{"formula": "amorphous InGaZnO4", "case": "O atom (neighbours Ga at 1.87 Å (which has 4 O), Zn at 2.09 Å (3 O), In at 2.09 Å (6 O); 3.26 Å from the defect) at an O vacancy (charge 0; the missing O was bonded to 2 Ga and 1 Zn; nearest metals Ga at 2.3 Å, Zn at 2.7 Å, Ga at 3.1 Å, Ga at 3.2 Å and Zn at 3.5 Å)", "xc": "r2SCAN meta-GGA", "remark": "not checked against measurements; a learned potential made the glass; includes a lasting rearrangement of the glass; with the core hole its sign may differ", "initial-state O 1s binding-energy shift (relative to its element's mean in the defect-free film) [eV]": 0.05, "initial-state O 1s binding-energy shift (relative to the same atom without the defect) [eV]": -0.74}